First-principles data

| compound | space group | system | theory | remark | result |
|---|---|---|---|---|---|
| 4H-silicon carbide | No. 186 | Mg on the Si site paired with H in an interstitial position, at the k site of the Si sublattice, magnetization 2 μB (charge state +1) and 1 μB (charge state 0), metastable geometry in charge state +1 | DD-r2SCAN | such values missed their lab check | Eem for electron capture at q = +1 (vertical, if radiative) 2.82 eV; vertical absorption energy for exciting an electron from the defect at charge 0 to the conduction band 3.42 eV; Eem for hole capture at q = 0 (vertical, if radiative) 0.08 eV; vertical photoionisation energy for hole release from charge state +1 0.68 eV |
| C | Fd-3m | Co on C's site, net spin 0 μB at charge +1 and 1 μB at charge 0 | DD-r2SCAN | such values missed their lab check | emission FWHM at 0 K for electron capture in charge state +1 0.25 eV; luminescence band width at 0 K for capture of a hole by the defect with charge 0 0.28 eV |
| unfunctionalized RuAl(110) | - | ordered monolayer of the carboxylic acid C7HF5O2 (R-COOH → RCOO* + ½ H2, R = pentafluorophenyl), 3.99 molecules per square nanometre, with 2 in the computational cell | r2SCAN+rVV10 on rev-vdW-DF2 geometries | not checked against measurements; r2SCAN+rVV10's magnetism here may be an artefact | ΔE_rxn per molecule (vs uncoated surface + gas, negative if favourable) -1.95 eV; substrate work function before coating 4.82 eV |
| one In adatom at the A step of Co(0001), the step with a square microfacet | - | - | RPBE | - | relative energy of the lower-edge step site (terrace = 0) -0.408 eV |
| beta-gallium(III) oxide | - | Na on the Ga site, 6-coordinate Ga site, mean Ga–O bond length 2.00 Å, spin-only moments 2 μB (charge +2) and 1 μB (charge +1) | DFT-HSE06 | - | transition level ε(+1/+2) measured from the VBM 0.55 eV; transition level ε(+1/+2) measured down from the CBM 3.66 eV |
| α-cristobalite SiO₂(101) slab bearing 4.9 single silanols (≡Si-OH) per square nanometer of surface | - | band of the Si-O stretch of OH bonded to Hf and Si (mixed with the torsion of OH bonded to Si; 2 modes per cell) at the reacting site before the step Hf-O-H* + SiH3(NiPr2) → Hf-O-SiH3* + HNiPr2 (earlier: HfCl4 binds at O-H and loses Cl as HCl, then H2O replaces the grafted group's Cl with OH, releasing HCl (three times)), A_cell = 1.6 nm² | r2SCAN+rVV10 | such values missed their lab check in r2SCAN+rVV10 | ω_harm (lowest mode of the band) 839 cm⁻¹; max. harmonic freq. in the band 857 cm⁻¹; harmonic infrared absorption frequency for surface-normal polarisation 856 cm⁻¹; harmonic vibrational wavenumber for polarisation in the surface plane 842 cm⁻¹ |
| H-containing P_Si complex near the interface of HfO₂/SiO₂ on Si₀.₇₅Ge₀.₂₅(001) coherently strained to Si | - | depth 7.3 Å in Si₀.₇₅Ge₀.₂₅ from interface 1, upper Si₀.₇₅Ge₀.₂₅(001)/SiO₂ interface | HISS | one site in one model; not checked against measurements | detachment energy of hydrogen as a free atom, with the charge state staying at +1 0.54 eV |
| H₃PO₄ attack on a Zr(OH)F₂-OZr(OH)₃ cluster representing ZrO₂ with Zr–O bond rupture in aqueous medium | - | 3 additional explicit water molecules, 1 M etchant, pathway in which the metal first binds the incoming group | ωB97M-V/SMD//B3LYP-D4 | this method missed its lab check; includes the metal's uptake of water; the metal may hold too few waters; forms with a further bridge, which can be much lower, were left out | G_rel of the reactant complex (RC) at 25 °C, with the infinitely separated reactants set to zero -104.0 kJ mol⁻¹; free energy of the Zr–O bond-forming transition state TS1 relative to the isolated reactants at 25 °C -97.4 kJ mol⁻¹; relative free energy ΔG of IM1 at 25 °C (bond still intact, new ligand other than water at the metal centre, separated reactants taken as zero) -149.3 kJ mol⁻¹; ΔG‡(TS2, H transfer) measured from the separated reactants at 25 °C -122.2 kJ mol⁻¹; ΔG(separated reactants → Int2) at 25 °C, with the bond still intact and a new ligand other than water on the metal -142.6 kJ mol⁻¹; Gibbs energy ΔG of transition state 3 (zirconium–oxygen bond formation) at 25 °C with respect to the reactants at infinite separation -106.6 kJ mol⁻¹ |
| a-In–Ga–Zn–O with cation ratio In:Ga:Zn = 2:1:3 | - | O atom (neighbours Zn at 1.93 Å (which has 4 O), Zn at 1.95 Å (4 O), Zn at 2.00 Å (4 O), In at 2.22 Å (5 O)), quenched, defect-free, sample ID 5 | LAK ΔSCF on r2SCAN geometries | not checked against measurements; a learned potential made the glass | O 1s BE shift vs. mean O BE of the defect-free film -0.28 eV |
| SiH(a) → H(a) + Si(a) dissociation step on the Pt(111) facet | - | - | harmonic transition-state theory on optB88-vdW//rev-vdW-DF2 | the same calculation in rev-vdW-DF2 missed its lab check on barriers | base-10 logarithm of the forward reaction rate constant in s⁻¹ at 200 °C 5.0; base-10 logarithm of the forward reaction rate constant in s⁻¹ at 300 °C 6.5; base-10 logarithm of the forward reaction rate constant in s⁻¹ at 400 °C 7.5; base-10 logarithm of the per-site reverse rate constant in s⁻¹ at 300 °C and unit coverages 6.1 |
| Ga7AlAs8 | F-43m | interstitial Li, an ordered alloy | DFT-HSE06 | a lower state may be missing; this method missed its lab check | most positive stable charge state 1 e; q_min (lowest stable charge state) 0.00 e |
| a-In–Ga–Zn–O with cation ratio In:Ga:Zn = 1:2:1 | - | O atom (bonded to 2 Ga and 1 Zn; 3.11 Å from the defect) at an O vacancy with one H 3.5 Å away (charge -1; as H on metal; the missing O was bonded to 1 In and 2 Ga; the metals nearest to the vacant site are In at 1.5 Å, Ga at 1.7 Å, In at 2.6 Å, Ga at 2.9 Å and Ga at 3.2 Å) | HSE06 on r2SCAN geometries | such values missed their lab check; a learned potential made the glass; metals trap two of the electrons, and in HSE06 such forms are almost never as stable as charge +1 | ¹⁷O NMR quadrupolar coupling parameter C_Q 4.29 MHz |
| MgO (magnesium oxide) | No. 225 | B on the Mg site paired with an O vacancy, charge 0, spin 1/2, about Cs symmetry, nucleus: O with 5 Mg at 1.96 to 2.05 Å, 2.81 Å from the atom with the most spin, mean of 2 alike | DFT-HSE06 | - | ¹⁷O isotropic hyperfine coupling constant -27.3 MHz; ¹⁷O dipolar hyperfine coupling T (A∥ = a_iso + 2T) -4.50 MHz; electric quadrupole interaction constant eQV_zz/h of O-17 1.66 MHz; nuclear quadrupole coupling asymmetry η 0.10; local spin population from Voronoi analysis 0.036 electrons; local s-channel spin population (PAW-sphere projection) 0.003 electrons |
| TS for the homogeneous vapor-phase exchange of ligands that converts SiHCl₃ and BBr₃ into SiBrCl₃ and BHBr₂ | - | along the singlet reaction coordinate | ωB97X-D3(BJ) | - | Si-H distance (breaking bond) 1.66 angstrom; order of the breaking silicon-hydrogen bond from Mayer analysis 0.46; B-Br distance (breaking bond) 2.04 angstrom; order of the breaking boron-bromine bond from Mayer analysis 0.90; length of the developing silicon–bromine bond 2.53 angstrom; Si–Br Mayer bond order (forming bond) 0.58 |
| antipolar o-phase (Pbca) of HfO₂ in which C replaces 3.12% of the host anions and charge-balancing vacancies take up 3.12% of the O sublattice | - | relaxed lattice, Hf₃₂C₂O₆₀ simulation cell | HSE06 on r2SCAN+rVV10 geometries | not checked against measurements | relative energy (polar Pca2_1 phase = 0) -39.0 meV per formula unit |
| an O vacancy with added Cl near the interface of amorphous La2O3 on amorphous SiO2 | - | 0.5 Å into the amorphous La2O3 from interface 1 | HISS | one site in one model; includes a wider rearrangement of the stack; its depth differs with its charge; the same calculation in HSE06 missed its lab check | (+1/-1) charge transition level above the VBM of amorphous La₂O₃ 3.71 eV |
| MoN (molybdenum mononitride) | No. 62 | B in an interstitial position, other low-energy geometry: B_N with the ejected host N off-lattice, B–Mo coordination number 6, B offset 0.07 Å from the nearest ideal N site | DFT-r2SCAN | rough, from a coarse k-mesh | relaxation volume 12.4 Å³ |
| α-aluminum oxide | - | Mg on the Al site paired with Y on the Al site, charge 0, spin 1/2, about C1 symmetry, nucleus: O with 3 Al at 1.87 to 1.97 Å and 1 Mg at 2.30 Å, with the most spin | r2SCAN on HSE06 geometries | - | electric quadrupole interaction constant eQV_zz/h of O-17 -8.30 MHz; local spin population from Voronoi analysis 0.530 electrons |
| monolayer α-In₂Se₃-type Al₂Se₂Te whose planes run Se, Al, Se, Al, Te from the bottom | - | relaxed from a polar starting structure with the fourfold-coordinated metal at the bottom and the sixfold-coordinated one on top | PBEsol with spin-orbit coupling | not checked against measurements; rough, as the gap is nearly or fully closed | calculated bandgap energy 0.02 eV |
| carbon-bridged OSG (SiCOH) with bridging CH₂:O = 1:3 (model Si₃₂C₁₆O₄₈H₃₂) | - | reaction Si-C + CH3OH → Si-OCH3 + H-C of one molecule with one Si-C bond, a single 1.86 Å bond, picked for its low TS energy, between the attacked Si (bound to 3 O, 1 C) and the leaving C (bound to 2 H, 2 Si, angles to the bond 108°, 111°, 114°) | r2SCAN+rVV10 | this method missed its lab check on reaction energies; the glass is a bond-switching model | Gibbs free energy of reaction at 25 °C with each gas at 1 bar -0.28 eV; Gibbs free energy of reaction at 400 °C with each gas at 1 bar 0.35 eV; Gibbs free energy of reaction at 900 °C with each gas at 1 bar 1.14 eV |
| amorphous Ga-Zn-O with Ga:Zn = 1:1 | - | Ga atom (bonded to 4 O and 1 H; to 4 O without the defect; 1.77 Å from the defect) at interstitial H (charge -1; as H on metal; nearest metals Zn at 1.6 Å, Ga at 1.8 Å, Zn at 2.4 Å, Ga at 3.0 Å and Zn at 3.1 Å) | DFT-r2SCAN | not checked against measurements; a learned potential made the glass; usually not the lowest form at this charge; without the cell's charged background, about 0.2 eV higher per unit of positive charge; with the core hole its sign may differ | Ga 1s BE shift (initial state only) vs. mean Ga BE of the defect-free film -0.16 eV; ΔEB(Ga 1s, initial state) with respect to the same site in the defect-free cell -0.30 eV |
| amorphous In-Ga-Zn oxide (In:Ga:Zn = 1:3:6) | - | 7 In atoms, defect-free, quenched sample 7 | DFT-r2SCAN | not checked against measurements; a learned potential made the glass | site-averaged In 1s binding energy shift ΔEB neglecting final-state effects for the 4 atoms with a first coordination shell of 5 O, relative to the overall In average -0.05 eV |
| amorphous In-Ga-O with In:Ga = 1:2 | - | In atom (bonded to 6 O; to 5 O without the defect; 3.41 Å from the defect) at an O vacancy (charge 0; the missing O was bonded to 3 Ga; nearest metals Ga at 1.5 Å, Ga at 1.6 Å, Ga at 2.6 Å, In at 3.1 Å and Ga at 3.4 Å) | LAK on r2SCAN geometries | such values missed their lab check, which had only other elements; a learned potential made the glass | nuclear quadrupole interaction constant C_Q(¹¹⁵In) -166 MHz |
| a-In–Ga–Zn–O with cation ratio In:Ga:Zn = 1:3:2 | - | Zn atom (bonded to 4 O; 3.86 Å from the defect) at an O vacancy holding one H (charge +1; as H on metal; the missing O was bonded to 2 Ga and 2 Zn; nearest metals Zn at 1.7 Å, Ga at 1.9 Å, Ga at 2.3 Å, Zn at 2.4 Å and Ga at 3.4 Å) | LAK on r2SCAN geometries | such values missed their lab check; a learned potential made the glass | zinc-67 quadrupolar coupling C_Q 37.3 MHz |
| wurtzite GaN | P63mc | Be on Ga's site next to F on N's site, charge +1, atom: N with 1 Be at 1.70 Å and 3 Ga at 1.95 to 1.97 Å, 1.7 Å from the defect | r2SCAN ΔSCF | such values missed their lab check | binding-energy shift of the N 1s photoemission peak from its position in the defect-free material 0.11 eV; N 1s initial-state CLS vs. defect-free bulk 0.01 eV; final-state term of the N 1s CLS (referenced to the defect-free bulk) 0.10 eV |
| reaction Ru(C2H5)Cp(CO)2* → Ru(C2H5)(CO)2* + (Cp)* on Ru(10-15) precovered with 8.9 O per nm² | - | lateral cell area: 1.69 nm² | r2SCAN+rVV10//rev-vdW-DF2 | the same calculation in rev-vdW-DF2 missed its lab check on clean surfaces' barriers; the layer has a lower arrangement that the search missed; the layer rearranges into a higher form than its reference, and a lower one may exist; the search may have missed a lower arrangement of the layer; DFT didn't follow the whole path; it binds differently on the clean surface; the clean surface's value is doubtful | coverage-induced shift of the transition-state energy from its clean-surface value, both relative to the gas phase 2.81 eV |
| coherent epitaxial film of Al₀.₂₅Ga₀.₇₅N on the (0001) surface of GaN | - | N atom (bonded to 4 Ga at 1.89 to 1.99 Å; 3.2 Å from the defect's centre; 1.6 Å into the GaN from the interface at the Ga face (0001) of GaN) at an N vacancy with added H (charge +2; 1.4 Å into the GaN from the interface at the Ga face (0001) of GaN) in a stack | PBEsol ΔSCF on HSE06 geometries | atoms' shifts narrowly missed their lab check; one small model of the interface; the alloy is an ordered stand-in; the passivant doesn't stay bonded at the defect | N 1s binding energy shift with respect to the same atom without the defect 0.79 eV; initial-state part of the defect-induced N 1s BE shift (same atom, with vs. without the defect) 0.86 eV; core-hole screening contribution to the N 1s shift with respect to the same atom in the absence of the defect -0.07 eV |
| glassy In₂O₃ | - | O atom (bonded to 3 In; 3.75 Å from the defect) at interstitial H (charge -1; as a hydroxyl; nearest metals In at 2.5 Å, In at 2.6 Å, In at 2.6 Å, In at 2.7 Å and In at 3.0 Å) | DFT-r2SCAN | not checked against measurements; a learned potential made the glass; it may ionize in a larger cell; metals trap two of the electrons, and in HSE06 such forms are almost never as stable as charge +1; includes a lasting rearrangement of the glass; without the cell's charged background, about 0.2 eV higher per unit of positive charge; with the core hole its sign may differ | O 1s BE shift (initial state only) vs. mean O BE of the defect-free film 0.01 eV; ΔEB(O 1s, initial state) with respect to the same site in the defect-free cell 0.09 eV |
| amorphous Ga-Zn oxide (Ga:Zn = 2:1) | - | Zn atom (with a share of the trapped electrons; neighbours O at 1.95, 1.96 and 2.04 Å; nearest metal Ga at 2.33 Å; 3.9 Å from the defect) at interstitial H (charge -1; as a hydroxyl; nearest metals Zn at 2.3 Å, Ga at 2.4 Å, Zn at 2.9 Å, Ga at 2.9 Å and Ga at 3.1 Å) | LAK ΔSCF on r2SCAN geometries | not checked against measurements; a learned potential made the glass; metals trap two of the electrons; includes a lasting rearrangement of the glass; without the cell's charged background, about 0.2 eV higher per unit of positive charge | Zn 2p BE shift vs. mean Zn BE of the defect-free film -0.80 eV |
| aqueous cleavage of the Si-O bond of SiF-O at a bridgehead of the cage Si(OSiH2O)3SiH (a cluster model of SiO2) by HF | - | 3 additional explicit water molecules, 1 M etchant, associative mechanism | ωB97M-V/SMD//B3LYP-D4 | this method missed its lab check | electronic energy change from the isolated reactants to the product complex -44.7 kJ mol⁻¹ |
| clean adatom-covered Ge(111)-(2×2) surface | - | reaction H2Se(g) → SeH* + H* (dissociative adsorption; SeH goes to the Ge adatom and H to the Ge rest atom) at an adatom and the nearest rest atom (bare Ge and bare Ge), lateral cell area of 1.66 nm² | transition-state theory on RPBE//r2SCAN+rVV10 | r2SCAN+rVV10 missed its lab check on barriers | log10(rate/s⁻¹) per free site from the gas at 1 Torr, 300 °C 0.4; log10(rate/s⁻¹) per free site from the gas at 1 Torr, 400 °C 0.6; log10(rate/s⁻¹) per free site from the gas at 1 Torr, 500 °C 0.8 |
| Mo (molybdenum) | No. 229 | substrate-free layer, 1.18 nm thick, parallel to the (111) plane, slab of 13 atomic layers, ordered N adlayer (5.8 atoms/nm²) on the top surface, 300 K, transport along [101̄] | RPBE on rescaled r2SCAN geometries | not checked against measurements | ballistic electrical conductance per unit width with a rigid -0.2 eV shift of the Fermi level 8.06 G₀/nm; ballistic electrical conductance per unit width with a rigid -0.1 eV shift of the Fermi level 8.20 G₀/nm; ballistic electrical conductance per unit width with a rigid +0.1 eV shift of the Fermi level 5.29 G₀/nm; ballistic electrical conductance per unit width with a rigid +0.2 eV shift of the Fermi level 5.29 G₀/nm |